Simulation summary

r²SCAN+rVV10 on rescaled r²SCAN geometries predicts that Cl trapped at a vacancy of Al in PtAl2 in Fm-3m (Cl next to 4 Pt and 6 Al) (remark: not checked against measurements; the lowest interstitial has a host atom off its site, which may take a high barrier to reach; in the undisturbed crystal it would dissolve less, bind to vacancies much more strongly and perhaps move faster) has an interstitial Cl–vacancy binding energy without zero-point correction (positive = attractive) of 0.67 eV and a vacancy trap binding energy for the chlorine interstitial (attraction positive, r2SCAN ZPVE included) of 0.67 eV.